{"formula": "KAlMo2O8", "sg": "P-3m1", "case": "(10-10) face, 4.9 Å film", "xc": "HSE06@PBE", "E_vac − E_CBM [eV]": 5.5}
{"formula": "delafossite LaCuO2", "sg": "R-3m", "case": "(11-20) surface, 7.7 Å film", "xc": "HSE", "valence band maximum below the vacuum level [eV]": 4.7}
{"formula": "Ge3CSi12", "sg": "Pm", "xc": "GGA-PBEsol", "average distance from Ge to its 4 nearest neighbors [angstrom]": 2.382, "average distance from C to its 4 nearest neighbors [angstrom]": 2.066}
{"formula": "Cd2TiSnO6", "sg": "R3", "xc": "GGA-PBEsol", "formation energy per atom [eV atom⁻¹]": -1.9}